Formula; Symmetry; Case; Method; Remark; Result; experiment
In3GaS4; -; sheet; MS2; doubtful: the cell and its end members may not have kept one structure; mixing enthalpy ΔH_mix with respect to InS and GaS in the same 2D structure 14.91 meV atom⁻¹; -
Ge3 Si2 Sn1; No. 156; neutral interstitial Li (Li_i), 24-atom cell; DFT-PBEsol; doubtful; electronic DOS in a window of about ±0.4 eV centered on the Fermi energy 0.154 states/eV per atom; -
sulphur (S); No. 152; -; rev-vdW-DF2; -; hole conductivity effective mass (directional harmonic mean) 0.788 m0; -
CeNi2SiGe; I4mm; -; optB86b-vdW; doubtful: it includes the strain energy of another functional's geometry; E_form -0.73 eV per atom; -
SnGeTe2; Cm; (010) surface, 4.3 Å film; DFT-PBEsol; -; EA 3.96 eV; -
S1 Se1 Ti1; -; two-dimensional crystal; SevenNet-0 (machine-learned potential); doubtful: the cell and its end members may not have kept one structure; mixing enthalpy ΔH_mix with respect to TiS2 and TiSe2 in the same 2D structure -12.32 meV atom⁻¹; -
As2 Co1 Li2 Mn1(001) slab; No. 115; 6.2 Å film; DFT-PBEsol; doubtful; magnetic moment per atom 0.24 Bohr magnetons per atom; -
Al2 Cu3; No. 12; -; DFT-PBE; -; electronic DOS in a window of about ±0.2 eV centered on the Fermi energy 0.224 states/eV per atom; -
Pt3Au; Pm-3m; -; DFT-r2SCAN; -; volume per atom 15.8 Å^3/atom; -
Na3TaSb2O9; P-3m1; -; SevenNet-l3i5 (machine-learned potential); doubtful: the cell and its end members may not have kept one structure; mixing energy relative to NaTaO3 and NaSbO3 in the Pm-3m structure -26.69 meV atom⁻¹; -
Mo1 S2 Se2 V1; No. 187; neutral vanadium vacancy (Vac_V), 24-atom cell, from the pure elements; PBE+D3(BJ); -; defect formation enthalpy ΔHf 5.43 eV; -
hexagonal diamond (carbon); -; (10-10) slab, 13.1 Å film, hydrogen-capped; DFT-PBE; -; "centre-to-centre vertical distance between the film's highest and lowest atoms other than hydrogen 11.55 angstrom; shortest distance between non-H atoms 1.533 angstrom"; -
As1 B2 N1; No. 115; -; DFT-HSE06; -; computed electronic band gap 0.78 eV; -
NaLiNb2O6; R3m; -; DFT (LDA); -; hole conductivity effective mass (directional harmonic mean) 1.558 m0; -
In1 N2 P1; No. 156; two-dimensional crystal, 1 layer; PBE+D3(BJ); -; E_form 0.34 eV per atom; -
Al8 As3 P1 Sb4; No. 119; -; r2SCAN+D3(BJ); -; electron band mass 0.21 m0; -
β-InSe; P63/mmc; As substituting for Se, 1 in 16; PBE+D3(BJ); -; ΔE_sub 1.56 eV; -
anti-CdI2-type dititanium oxide(10-10) slab; No. 164; 10.3 Å film; DFT-PBE; -; electronic DOS in a window of about ±0.2 eV centered on the Fermi energy 1.244 states/eV per atom; -
ZrSi2-type hafnium disilicide; -; neutral Si vacancy (VSi) (next to 4 Hf and 4 Si), 30-atom cell, Hf-rich; DFT-r2SCAN; -; defect formation enthalpy ΔHf 0.66 eV; -
Hf1 Si2 Ti1(010) slab; No. 11; 9.3 Å film; DFT (LDA); -; E_vac − EF 4.01 eV; -
Li2CuVS4; P-42m; -; BLYP; -; E_form -1.09 eV per atom; -
Bi1 Sb1 Se2 Te1; No. 160; two-dimensional crystal, 3 layers; HSE06@PBE; -; EA 4.56 eV; -
Ag2 Ba1 Se4 Sn1; No. 23; -; optB88-vdW; -; computed electronic band gap 0.23 eV; band gap = 1.42 eV (orthorhombic)
zinc sulphide (ZnS); No. 136; (001) slab, 11.4 Å film; HSE06@PBE; -; EA 3.29 eV; ZnS (cubic, F-43m): electron affinity = 3.9 eV (298 K)